Calculated properties

Q: What does r2SCAN+rVV10 with HSE06 band edges give for the P6/mmm NbAu2 (10-11)/P4_12_12 SiO2 (100) contact (remark: this method failed a lab check: a barrier's change between two metals on one substrate)?
A: The electron barrier is 3.31 eV and the hole barrier is 4.25 eV.

Q: What does r2SCAN give for Si→Al substitution at the NiSi(001)/Si(001) junction interface (1.12×10¹⁴/cm²) (remark: an idealized interface; this method failed its lab check)?
A: The electron barrier is 0.66 eV and the hole barrier is 0.12 eV.

Q: What does r2SCAN+rVV10 with HSE06 band edges give for the P6_3/mmc Ru (10-11)/I4_1/amd ZrSiO4 (110) contact (remark: this method failed a lab check: a barrier's change between two metals on one substrate)?
A: The electron barrier is 2.12 eV and the hole barrier is 4.37 eV.

Task: estimate the r2SCAN+rVV10 with HSE06 band edges result for the I4/mcm CuAl2 (110)/C2/m Sc2Si2O7 (010) contact (remark: this method failed a lab check: a barrier's change between two metals on one substrate).
Answer: electron barrier 1.55 eV and hole barrier 4.84 eV

Q: What does r2SCAN with HSE06 band edges give for HfSi2 on Si (110), with interfacial Au (remark: this method failed its lab check)?
A: The electron barrier is 0.54 eV and the hole barrier is 0.58 eV.

Q: What does r2SCAN with hybrid band edges give for amorphous Ca2Sc2O5 on 4H-SiC (remark: a learned potential made the glass; this method failed a lab check: barrier for electrons)?
A: The electron barrier is 0.27 eV.

Task: estimate the r2SCAN with HSE06 band edges result for AuAl2 on SiGe (001) (remark: this method failed its lab check).
Answer: electron barrier 0.82 eV and hole barrier 0.21 eV

Q: What does r2SCAN+rVV10 with HSE06 band edges give for the P6_3/mmc C (0001)/Fd-3m Ge (100) contact (remark: this method failed a lab check: a barrier's change between two metals on one substrate)?
A: The electron barrier is 0.78 eV and the hole barrier is -0.11 eV.